Computed values

BiMg2InN4 [Pmn21] was studied in r2SCAN, where its formation energy per atom equals -0.20 eV/atom.
GaGe₂Na₆ [C2/m, #12] was studied in r²SCAN+rVV10, where its density ρ equals 2.41 g/cm3, its decomposition energy ΔEd (compound minus competing phases) equals 162 meV/atom, its cohesive energy equals 2.00 eV/atom and its N(EF) equals 0.39 per eV per atom.
Cd₂Cu [Fddd, #70] was studied in r²SCAN with the coupling to phonons, where its electronic heat capacity coefficient calculated with r2SCAN, after any correction for spin-orbit interaction equals 2.26 mJ/(mol K²).
Within r2SCAN, κ-Ga₂O₃ is found to have a calculated energy band gap of 3.16 eV. Experiment gives it a band gap of 4.9 eV (κ).
GeSe₄Zn₂ [I4̄, #82] was studied in HSE06, where its net spin moment equals 0.00 μ_B/atom.
Al₈Co₅ [I4̄3m, #217] was studied in r2SCAN, where its formation energy per atom equals -0.29 eV/atom.
AlFe₄Si₃ [P4/mmm, #123] was studied in r²SCAN, from the optical spectrum, where its free-carrier plasma frequency ωp equals 4.65 eV.
ordered Sr₀.₈Ca₀.₂O [R3̄m, #166] was studied in HSE06, where its calculated smallest direct gap equals 4.98 eV and its calculated band gap in the presence of spin-orbit coupling equals 4.80 eV.
O₇Si₂Tl₆ [P3̄, #147] was studied in r2SCAN, where its absorption length at 30.4 nm (TDDFT) equals 14.1 nm, its absorption length at 58.4 nm (TDDFT) equals 17.1 nm, its reflectivity at 30.4 nm (TDDFT) equals 0.84 % and its reflectivity at 58.4 nm (TDDFT) equals 2.27 %.
LiEuSn [P-6m2] was studied in r²SCAN, quasi-harmonic to first order, where its r²SCAN orientation-averaged coefficient of linear thermal expansion at room temperature equals 17.3 ppm/°C, its linear thermal expansivity α averaged from 300 K to 1000 K using the r2SCAN meta-GGA equals 17.8 ppm/°C, its average Grüneisen parameter at room temperature (r2SCAN) equals 1.17 and its thermal pressure coefficient αK_T at room temperature calculated with r²SCAN equals 1.75 MPa/K.
Within the Boltzmann equation for a metal (r²SCAN, scaled by Ziman's formula, with PBEsol's spin-orbit correction), BaPtIn2 [Cmcm] is found to have a phonon-limited resistivity at 77 K from the Ziman formula (r2SCAN, including any spin-orbit correction) of 7.21 micro-ohm cm.
Na₅Pd₂Tl₅ [R3̄m, #166] was studied in r2SCAN, where its net spin moment equals 0.00 μ_B/atom.
Mg₃O₇Ti₂ [Cmc2₁, #36] was studied in r2SCAN, where its r2SCAN phonon thermal conductivity in the a direction at room temperature from Boltzmann transport theory equals 3.60 W m⁻¹ K⁻¹, its component of the lattice thermal conductivity tensor along b at room temperature (DFT-r2SCAN, BTE) equals 4.04 W m⁻¹ K⁻¹, its lattice thermal conductivity κL in the c direction at room temperature from the phonon BTE with the r2SCAN functional equals 3.73 W m⁻¹ K⁻¹, its κ-weighted median phonon MFP (r2SCAN, BTE, 300 K) equals 20.5 nm, its r2SCAN-BTE orientationally averaged lattice thermal conductivity at room temperature in the isotopically pure limit equals 3.80 W m⁻¹ K⁻¹ and its relative weight of four-phonon processes in the scattering of heat-conducting phonons at room temperature (r2SCAN Boltzmann transport) equals 12.9 %.
Within r2SCAN, AgK₂P [Cmcm, #63] is found to have a r2SCAN-BTE phonon thermal conductivity at room temperature, maximised over all directions of 2.04 W m⁻¹ K⁻¹.
CuK₂P [Cmcm, #63] was studied in r²SCAN+rVV10, where its B0 equals 28 GPa.
Within r²SCAN, with PBEsol+U's ε∞, MgMnTe2 [P-4m2] is found to have a maximum zone-center phonon frequency with LO-TO splitting of 287 cm⁻¹.
Ba₃O₆Y₂ [I4/mmm, #139] was studied in r2SCAN, where its net spin moment equals 0.00 μ_B/atom.
CdO₃Sn [Pnma, #62] was studied in Boltzmann equation in r²SCAN, where its relative coherence contribution to the lattice thermal conductivity at room temperature (BTE, r2SCAN) equals 12.33 %, its lattice thermal conductivity anisotropy ratio κ_max/κ_min at room temperature (BTE, r2SCAN) equals 1.15, its minimum over directions of the lattice thermal conductivity κl at room temperature from r2SCAN Boltzmann transport equals 3.83 W m⁻¹ K⁻¹, its ⟨Γ/ω⟩ (phonon BTE, r2SCAN, 300 K) equals 3.24 % and its average κL (r2SCAN, 300 K) equals 4.06 W m⁻¹ K⁻¹.
Within r2SCAN, Ag₄GeO₄ [P4₂/n, #86] is found to have a calculated energy band gap of 0.67 eV.
Sn₃Te₄ [R3̄m, #166] was studied in vdW-DF3-opt2, where its density ρ equals 6.43 g/cm3, its decomposition energy ΔEd (compound minus competing phases) equals 26 meV/atom and its N(EF) equals 0.54 per eV per atom.
Ca₃Ga₂N₄ [C2/c, #15] was studied in TASK, where its excess of the minimum direct energy gap over Eg (DFT, TASK functional) equals 0.00 eV.
half-Heusler MnNiSb [F4̄3m, #216] was studied in r2SCAN, where its shear modulus μ equals 57 GPa and its E equals 145 GPa.
Co₂O₁₀P₃ [P1̄, #2] was studied in r²SCAN+U, where its average volume per atom equals 15.0 Å³ per atom.
Within r2SCAN, La2PtO4 [I4/mmm] is found to have a net spin moment of 0.00 μ_B/atom.